Simulation summary

Formula; Space group; Functional; Result
Na3LiPu2S6; C2/m; r2SCAN shifted to the HSE06 gap; "refractive index at long wavelengths 2.41; electronic permittivity 5.82; refractive index at 589 nm 3.04; birefringence at long wavelengths 0.324; birefringence at 589 nm 1.041; onset of direct absorption at 1 per μm 1.82 eV"
CaAlSiN3; P21, monoclinic; r2SCAN shifted to the HSE06 gap; "refractive index at long wavelengths 2.03; electronic permittivity 4.13; refractive index at 589 nm 2.07; birefringence at long wavelengths 0.032; birefringence at 589 nm 0.036; Abbe number 37"